Simulation summary

ordered TiSi$_{0.75}$Ge$_{0.25}$ (P2/m), neutral germanium vacancy ($\mathrm{V_{Ge}}$), 32-atom supercell, elemental reference states by DFT-HSE06 (remark: doubtful: it includes the strain energy of another functional's geometry) -> energy of formation 2.15 eV